Q: What does harmonic transition-state theory on RPBE//rev-vdW-DF2 give for the surface reaction CO2* → CO* + O* on CoAl (110), Al/Co-terminated, carrying 6.6 CO per nm² beforehand (supercell area of 0.91 nm²) (remark: the layer rearranges into a higher form than its reference, and a lower one may exist; any barrier to entering the layer is left out)?
A: The log10 of the reaction probability per collision from the gas (300 °C, if the layer doesn't block it) is -9.4.

Q: What does r2SCAN+rVV10 give for the SnS-type SnTe monolayer (at +2% strain along the zigzag axis with the other axis held, in a form with no polar shift, on the polar form's lattice) (remark: not checked against measurements)?
A: The energy relative to the polar form is 20.64 meV per 4-atom cell.

Q: What does HISS give for the (N_O–Zn_Ga) defect complex in InGaZnO4 (space group P2/m) (cations ordered, O site, first shell of 2 Ga + 2 Zn with mean distance 1.99 Å, m_tot = 2 μB at q = +2 and 1 μB at q = +1, metastable (not lowest-energy) state at q = +1) (remark: one charge is never the lowest (negative U); this method missed its lab check)?
A: The transition level above valence band (+2/+1) is 2.43 eV and the transition level below conduction band (+2/+1) is 1.61 eV.

Task: estimate the r2SCAN+rVV10 result for a shorted capacitor of wurtzite Al0.67Sc0.33N (0001) between Si-ended CoSi2(111) electrodes (8 cation planes thick, ordered alloy with zigzag chains of the rarer cation, fluorite-type CoSi2 strained to fit the film, abrupt single-domain model, polarized from bottom to top, with one N vacancy in the outermost layer at the bottom interface, one per 83 Å², neutral cell, planes counted from the interface that the polarization points away from) (remark: not checked against measurements; an electrode reconstructed).
Answer: out-of-plane polar cation-anion offset in cation plane 1 0.50 Å, out-of-plane polar cation-anion offset in cation plane 2 0.51 Å, out-of-plane polar cation-anion offset in cation plane 3 0.51 Å, out-of-plane polar cation-anion offset in cation plane 4 0.51 Å, out-of-plane polar cation-anion offset in cation plane 5 0.51 Å and out-of-plane polar cation-anion offset in cation plane 6 0.50 Å

Task: estimate the r2SCAN on r2SCAN+rVV10 geometries result for a surface Ti atom (bonded to 8 Si, and to 2 C of the adsorbate; level with the adsorbate-free surface's top heavy atom) beside intact adsorbed C2H2 on bare C54-TiSi2(001) (coverage 0.64 per nm²) (remark: the thin slab distorts; the surface is metastable, as it has a lower form).
Answer: Bader charge of Ti (ground state) 1.29 e and Bader charge of Ti (with the core hole, counting its charge) 0.89 e

Task: estimate the r2SCAN molecular dynamics result for the recoil ejection of HfF from the surface of amorphous HfO2 with 2 F substituted for each O at 2.5 per nm², from the bare surface (HfF given 17.18 eV along the outward surface normal as one unit, bound by 2 Hf-O and 2 Hf-F bonds, Hf 1.83 Å beneath the top atom, 1.19 nm² cell, T = 0 K, one MD run, leaving fragment counted as the kicked atoms and any ligands that stayed on them, without those that detached) (remark: a learned potential made the glass).
Answer: rise of the departing fragment (at 144.86 fs) 3.51 Å and rise of the departing fragment (at 177.14 fs) 4.02 Å

Task: estimate the HSE06 on r2SCAN geometries result for a Zn atom (bonded to 4 O; 2.39 Å from the defect) at interstitial H (charge +1; as a hydroxyl; nearest metals Zn at 2.4 Å, Zn at 2.5 Å, Zn at 2.5 Å, Zn at 2.6 Å and In at 2.7 Å) in amorphous indium zinc oxide with an atomic In:Zn ratio of 1:5 (remark: such values missed their lab check; a learned potential made the glass; the sign means little, as η is near 1).
Answer: quadrupole coupling C_Q of ⁶⁷Zn 19.0 MHz

Task: estimate the RPBE//rev-vdW-DF2 result for the dissociation of adsorbed SiH2Cl2 into adsorbed SiHCl2 and H on the Br-covered, Si-terminated TaSi2(10-12) surface (7.9 Br nm⁻²) (supercell area of 1.53 nm²) (remark: not checked against measurements; the surface itself rearranges; an adsorbed state may be short-lived; it may split as it lands; the layer rearranges into a higher form than its reference, and a lower one may exist; the layer has a lower arrangement that the search missed; may include a further rebuilding of the surface).
Answer: reaction energy (each species adsorbed separately) 1.48 eV